DFT results

1. columbite titania: DFT-r2SCAN ΔHf -3.3 eV atom⁻¹ [lab value: TiO2 (rutile, P42/mnm): formation enthalpy = -226 kcal/mol (298 K)]
2. As4CsSr4Y (space group P21/m): DFT-r2SCAN ΔHf -1.2 eV atom⁻¹
3. Bi11Fe12K4NaO38 (space group I-4m2): r2SCAN+rVV10 ΔHf -1.5 eV atom⁻¹
4. KO8Tc4 (space group C2/m), nonmagnetic calculation: DFT-r2SCAN ΔHf -1.6 eV atom⁻¹
5. IrZn2Sb (space group Cm): r2SCAN+rVV10 ΔHf -0.3 eV atom⁻¹
6. BaV8O20 (space group P2): r2SCAN+U ΔHf -2.4 eV atom⁻¹
7. CaFeIn (space group Pnma): DFT-r2SCAN ΔHf 0.0 eV atom⁻¹
8. zinc tin phosphide (space group P-4m2): r2SCAN+rVV10 ΔHf -0.3 eV atom⁻¹ [lab value: ZnSnP2 (I-42d): formation enthalpy = -86.6 kJ/mol]